Computed values

| Crystal | Functional | Remark | Energy of the substitutional Zn above the most stable state of Zn there [eV] | Energy of the pair of substitutional Zn and a vacancy on Ru sites above the most stable state of Zn there [eV] | Energy of the Zn interstitial or interstitialcy above the most stable state of Zn there [eV] |
|---|---|---|---|---|---|
| Zn diffusion along the Σ13 (31-40)[0001] symmetric tilt grain boundary in hcp Ru | DFT-PBEsol | the same calculation in r2SCAN missed its lab check | 0.00 | 1.27 | 1.85 |